{"formula": "CaCuNi", "sg": "Imma, no. 74", "xc": "r2SCAN", "PDOS(EF) of calcium 3d orbitals per eV per atom of Ca": 0.19, "PDOS(EF) of nickel 3d orbitals per eV per atom of Ni": 0.30, "PDOS(EF) of copper 3d orbitals per eV per atom of Cu": 0.062}